First-principles data

[r2SCAN+SOC] Ca3In6Bi2Sb in C2/m: ΔEf = -0.46 eV atom⁻¹
[RPA@r2SCAN] Li3Au3H4F2 in Cm: ΔEf = -0.82 eV atom⁻¹
[SCAN] BaAu2 in P6/mmm: ΔEf = -0.89 eV atom⁻¹
[PET-MAD-S 1.6+D3(BJ) (machine-learned potential)] KCuH2 in I-42d: ΔEf = -0.13 eV atom⁻¹
[r2SCAN] Y2Rh3Cu in R-3m: ΔEf = -0.67 eV atom⁻¹
[PBEsol] Mg2LaNbO6 in R3: ΔEf = -2.94 eV atom⁻¹
[r2SCAN] Cs2SnCl4Br2 in I4/mmm: ΔEf = -1.72 eV atom⁻¹
[LDA] Na3LuBr6 in R3 (remark: doubtful: it includes the strain energy of another functional's geometry): ΔEf = -1.91 eV atom⁻¹
[r2SCAN] Ag2Ni5 in I4/mmm (remark: doubtful): ΔEf = 0.15 eV atom⁻¹
[HSE06] BaAgPSe3 in P21/m (remark: doubtful: it includes the strain energy of another functional's geometry): ΔEf = -0.71 eV atom⁻¹
[r2SCAN+SOC] Pb7Ge4Si in P3m1: ΔEf = 0.29 eV atom⁻¹
[BEEF-vdW] Pb5S4Se in I4/mmm: ΔEf = -0.63 eV atom⁻¹
[HSE06] KLiMg3O4 in Cm: ΔEf = -2.31 eV atom⁻¹
[SevenNet-l3i5 (machine-learned potential)] BaPdInZn2 in I4mm: ΔEf = -0.40 eV atom⁻¹
[rVV10] Ta4TeSe7 in P3m1: ΔEf = -0.65 eV atom⁻¹
[AM05] Mg2Cd3Se2S3 in Cm (remark: doubtful: it includes the strain energy of another functional's geometry): ΔEf = -0.85 eV atom⁻¹